Computed values

Compound & Space group & System & Functional & Computed band gap E_g [eV] \\
\hline
triclinic CuInSnTeSe3 & P1, no. 1 & +2.4% axial strain in the [010] direction & TPSSh & 1.0 \\